Calculated properties

crystal	space group	system	functional	remark	result
CdTe	-	Mg on the Cd site	HSE06	-	only thermodynamically stable charge state 0.00 e
AlN	-	O on the N site next to O on the N site, charge +1, spin 1/2, about Cs symmetry, nucleus: Al with 2 N at 1.88 to 1.91 Å and 2 O at 1.99 to 2.00 Å, with the most spin	HSE06	this charge is never the stable one; the isotropic part lacks core polarization	smallest-magnitude principal value of the ²⁷Al hyperfine tensor 409 MHz; intermediate-magnitude principal value of the ²⁷Al hyperfine tensor 412 MHz; ²⁷Al principal hyperfine constant Aii (largest in magnitude) 475 MHz
α-cristobalite SiO2(101) slab with single (Q3) silanols at a coverage of 4.9 nm⁻²	-	Fe atom (in CHFeO2; bonded to 2 O, and to 2 O of the surface) of the adsorbed product of the step O-Fe(C5H5)* + HCOOH → O-Fe(O2CH)* + CpH (earlier: FeCp2 binds at O-H and loses Cp as CpH), coverage 0.61 per nm²	HSE06 ΔSCF on r2SCAN+rVV10 geometries	its lab check passed, but had no case like this; its calibration, in a metal, may not carry over; the product may have lower forms; less sure, as electrons probably drifted into a level that the hole pulls down; about the mean of a spin-split line; functionals disagree widely; less sure for a transition metal in a compound	Fe 2p3/2 core-level binding energy (CLBE, from the surface's pre-adsorption vacuum level, aligned to one measured peak) 716.91 eV
a-In-Ga-O (cation ratio In:Ga = 2:1)	-	O atom (bonded to 2 In and 2 Ga; to 1 In and 2 Ga without the defect; 2.58 Å from the defect) at an O vacancy with one H 2.6 Å away (charge -1; as H on metal; the missing O was bonded to 3 In and 1 Ga; the metals nearest to the vacant site are In at 1.7 Å, Ga at 2.2 Å, In at 2.2 Å, Ga at 2.5 Å and Ga at 3.5 Å)	HSE06 on r2SCAN geometries	such values missed their lab check; a learned potential made the glass; metals trap two of the electrons, and in HSE06 such forms are almost never as stable as charge +1; the sign means little, as η is near 1	¹⁷O quadrupolar coupling constant C_Q 2.41 MHz
Au/InAs(110) (single adatom, bare surface)	-	-	PBEsol	the same calculation in r2SCAN+rVV10 missed its lab check on metal adatoms; the adatom is metastable, as it's lower once it enters or rearranges the surface	adatom adsorption energy E_ads (gas-phase atom as zero, negative if bound) -2.535 eV
AlAs	-	Al-on-As antisite defect, net spin 0 μB at charge +4 and 1 μB at charge +3	DD-r2SCAN + one-dimensional multiphonon theory with HSE06 coupling	one charge is never the lowest (negative U); the repulsion is overstated; such values missed their lab check badly, and real capture can be far faster	σp(T = 300 K) for direct multiphonon capture of a hole at a defect of charge +3 1e-19 cm²
Mo2C	Pbcn	ζ-Fe2N-type structure, axes a < c < b, in shear on (010) along [001], other stresses relaxed	r2SCAN	-	interatomic distance of the most elongated Mo-C neighbor pair at 0% applied shear strain 2.127 Å; interatomic distance of the most elongated Mo-C neighbor pair at 1.4% applied shear strain 2.135 Å; interatomic distance of the most elongated Mo-C neighbor pair at 3.5% applied shear strain 2.148 Å; interatomic distance of the most elongated Mo-C neighbor pair at 7% applied shear strain 2.171 Å; interatomic distance of the most elongated Mo-C neighbor pair at 10.5% applied shear strain 2.198 Å; interatomic distance of the most elongated Mo-C neighbor pair at 14% applied shear strain 2.226 Å
TiAl	P4/mmm	L10 structure, in tension along [110], other stresses relaxed	PBEsol	the same calculation in r2SCAN missed its lab check; in r2SCAN an instability sets in before the peak	ideal tensile strength (first maximum of the true stress) 10.5 GPa
zb-ZnO:Mn with Mn on 8.33% of cation sites	-	stress-free, one quasi-random Zn44Mn4O48 cell	r2SCAN+rVV10	not checked against measurements; a structure has almost no gap, so the k-mesh may be too coarse	E − Ewz 16.5 meV per formula unit
Ru2Al3	I4/mmm	vacancy-assisted Mg migration, on Al's site, paired with a vacancy of Al, rich limits set by the pure elements or spontaneous vacancies, ignoring other compounds	RPBE on r2SCAN geometries	the same calculation in r2SCAN missed its lab check; an upper bound; diffusion in real samples may be far faster	Ru-rich activation energy for diffusion via equilibrium vacancies 2.63 eV; Al-rich activation energy for diffusion via equilibrium vacancies 3.75 eV
Sb-doped InAs (F-43m, 2.8×10²⁰ cm⁻³, 1.56% of As sites substituted)	-	periodic array of neutral dopants, at the undoped r2SCAN+rVV10 lattice, no spin-orbit coupling	r2SCAN	not checked against measurements	v_doped/v_undoped (conduction band velocity, supercell folding corrected, at the filling level for one electron per dopant) 1; unfolded CB spectral weight at EF assuming 1 e⁻ per dopant 99 %; projection of the conduction band onto Sb atoms at the Fermi energy for one electron per dopant atom 0.5 %; percentage contribution of the replaced atom to the undoped conduction band, at the level it would fill to if each dopant gave one electron 0.6 %
Si	-	Au at a substitutional site next to interstitial Li, charge -1, spin 1/2, about C1 symmetry	HSE06	-	sum of Au atomic spin populations 0.19 electrons; sum of Li atomic spin populations 0.02 electrons; sum of Si atomic spin populations 0.80 electrons
Al2O3/GaN(0001) interface	-	added O atom (bonded to 4 Ga at 1.98 to 2.11 Å; 1.5 Å into the GaN from the interface at the Ga face (0001) of GaN) at an N vacancy with added O (charge +1; 1.5 Å into the GaN from the interface at the Ga face (0001) of GaN) in a stack	r2SCAN ΔSCF on HSE06 geometries	atoms' shifts narrowly missed their lab check; one small model of the interface; the glass has partly ordered; includes this model's interface dipole	O 1s BE shift (reference: mean peak position inside the amorphous Al2O3, defect absent) 0.91 eV
amorphous In-Ga-Zn oxide (In:Ga:Zn = 2:3:1)	-	Ga atom (bonded to 4 O at 1.83 to 1.88 Å) (the higher in coupling of 2 such), defect-free, quenched sample 8	r2SCAN with semicore states	such values missed their lab check; a learned potential made the glass	⁷¹Ga quadrupolar coupling constant C_Q 22.4 MHz
the reaction NH3* → NH2* + H* on Rh(211) precovered with 1.7 (Cp) per nm²	-	1.78 nm² cell	RPBE//rev-vdW-DF2	the search may have missed a lower arrangement of the layer; the clean surface's cell may differ in width	difference in gas-referenced transition-state energy between the covered and clean surfaces (covered − clean) 0.17 eV
bare Cu(111)	-	surface Cu atom (bonded to 9 Cu, and to C of the adsorbate; 0.1 Å above the adsorbate-free surface's top heavy atom; one of 3 alike) beside the adsorbed product of the step AlMe3 → AlMe2* + Me*, coverage 1.14 per nm²	r2SCAN on r2SCAN+rVV10 geometries	the product may have lower forms	ground-state QTAIM charge of Cu 0.12 e; QTAIM charge of Cu in the presence of the core hole, including the hole's charge 0.62 e; peak-to-peak variation of the initial-state copper 2p3/2 shift among like atoms 0.06 eV